DFT results

Calculations on SiHOC(CH₃)(CHC(CH₃)(O))* → acac* + SiH* on Rh(100) (acac: acetylacetonate) with optB88-vdW//rev-vdW-DF2 (remark: not checked against measurements) yield a reaction energy relative to isolated adsorbed species, without coadsorbate interactions of -0.34 eV.

Calculations on the aqueous cleavage of the Si-Si bond of Si(OH)-Si at a corner of a ten-atom cage cut from silicon and capped with H, as on a (111) face (a cluster model of silicon) by HF with H3O⁺ (extra explicit H2O: 3, etchant: 1 mol/L, preassociated, mechanism: associative, path: alternative to lowest found) with LC-ωPBE-D3(BJ)/SMD//B3LYP-D4 (remark: this method missed its lab check) yield a ΔG‡ at 25 °C (maximum rise in G from the reactants or any prior minimum) of 133.1 kJ mol⁻¹.

With harmonic transition-state theory on rev-vdW-DF2, we obtain for the reaction Pt(MeCp)(CH3)* → Pt(MeCp)* + CH3* on Pt(111) (remark: this method missed its lab check on barriers; an adsorbate's ring lies on the surface, and has nearly left its metal) a log10 of the forward rate constant in s⁻¹ at 200 °C of 6.9, a log10 of the forward rate constant in s⁻¹ at 300 °C of 8.0 and a log10 of the forward rate constant in s⁻¹ at 400 °C of 8.7.

Calculations on a free-standing HfO₂ slab (parent phase: monoclinic P21/c, orientation: (001), cation layers: 6) (2×1, no adsorbates, 2 Nd_Hf + 1 V_O / 53 Å², dopants in the outermost cation layer) with r²SCAN on r²SCAN+rVV10 geometries (remark: the same calculation in r2SCAN+rVV10 missed its lab check; includes a lasting rearrangement of the host; the doped film is only metastable with the dopants in the middle) yield a segregation energy relative to the film centre, negative if favourable of -1.512 eV per Nd.

With rev-vdW-DF2, we obtain for the reaction Ti(N(CH3)2)3(Cp)* → Ti(CH3NCH2)(N(CH3)2)2(Cp)* + H* on Si/Ti-terminated C54-TiSi2(131) (axes a < b < c) (remark: this method puts whole depositions too far uphill; an adsorbate's ring lies on the surface, and has nearly left its metal; a bond is so stretched that an adsorbate may be little more than its pieces) a reaction energy relative to isolated adsorbed species, without coadsorbate interactions of -0.46 eV.

Calculations on oxidation of the Ge-Ge bond of cluster-model germanium, GeH(GeH₃)₂-GeH₃, by H₂O₂ with added HF in water (extra explicit H2O: 3, etchant: 1 M and preassociated, oxidation: single-step) with ωB97M-V/SMD//B3LYP-D4 (remark: this method missed its lab check; probably too high, as this functional overestimates saddles with a long O-O bond) yield a transition-state Gibbs free energy relative to separated reactants, formation of 2 Ge-O bonds with Ge-Ge and O-O cleavage and H transfer at 25 °C of 160.5 kJ mol⁻¹.

With ωB97M-V//ωB97X-D3(BJ), we obtain for the gas-phase dissociative ionization e⁻ + Fe(CO)4(N2) → Fe(CO)4⁺ + N2 + 2 e⁻ (remark: far from the other functionals; the double hybrid and the other functionals disagree; a ground state's spin is unsure) a thermochemical threshold at 0 K of 7.32 eV.

With r²SCAN, we obtain for Sbᵢ migration in alpha-beryllium oxide (path: the lowest for long-range travel within one plane, charge -1) (remark: a rival form or path lies close; not checked against measurements) an activation volume for migration (positive when the barrier increases with pressure) of 1.8 Å³, a biaxial strain sensitivity of the activation energy for migration, (001) plane, tension positive of 146 meV/%, a lower limit over orientations of the slope of hopping barrier versus tensile strain, uniaxial loading along [100] of 3 meV/% and a largest (most positive) strain coefficient of the migration energy among orientations, under uniaxial tension along [100] of 110 meV/%.

Calculations on (Zn, Si)-codoped Al₀.₆₇Sc₀.₃₃N in the rocksalt structure (8.33% and 8.33% of cation sites, respectively) (fully relaxed, single Al₂₄Sc₁₆Si₄Zn₄N₄₈ SQS) with r²SCAN+rVV10 yield an effective coordination number (ECN) of Al of 5.7, an average bond length of Al of 2.057 Å, an effective coordination number (ECN) of Sc of 5.8, an average bond length of Sc of 2.167 Å, an effective coordination number (ECN) of Zn of 5.6 and an average bond length of Zn of 2.168 Å.

With rev-vdW-DF2, we obtain for CHCHCH adsorbed on Al/Cu-terminated η2-CuAl(001) (axes b < c < a) (remark: this method missed its lab check) a formation energy (reference species: CH₄(g), H₂(g)) of 3.18 eV.

With GGA-PBEsol, we obtain for Mo at the Cu/TaN coincidence phase boundary, (111) plane of Cu against the N-terminated (0001) plane of WC-type TaN (0.66 nm² of interface per solute atom, surface cell ratio 4:3, relative rotation 30°, residual TaN strain -0.6% / -0.6%) (remark: not checked against measurements; an idealized interface, with no sites tried inside the TaN; the two sides sheared, so it depends on the coverage) a min E_seg vs. substitutional solute in bulk Cu (E_seg < 0: segregation favored) of -2.22 eV.

Calculations on aqueous [Bi(C2HO4)(H2O)6]²⁺ (dodecahedral, singlet, ligand bound by 2 carboxyl O, protonated at carboxyl O; ligand, in any protonation state: oxalate) with ωB97M-V/SMD//B3LYP-D4 with no outer waters yield a net atomic charge of bismuth from intrinsic atomic orbitals of 1.85 e, a net IAO partial charge on the bound oxalate of -0.66 e, a mean IAO partial charge on the H₂O ligands of 0.14 e and a charge of the most positive hydrogen atom in the intrinsic atomic orbital basis of 0.444 e.